Crystal & System & Method & Remark & Harmonic wavenumber (64-site cell, one k-point) [cm-1] \\
\hline
Ge & substitutional N complexed with substitutional C, at the measured lattice, charge -1, C3v symmetry, local vibrational mode: the 2nd highest of 3, 2-fold degenerate & hybrid DFT (HSE06) & the cell may be too small & 597 \\